* Mg8LaAg4 (I4/mmm), Pb substituting for Ag, 25% Pb: LDA density of states within about 0.4 eV of the Fermi energy 0.439 states/eV per atom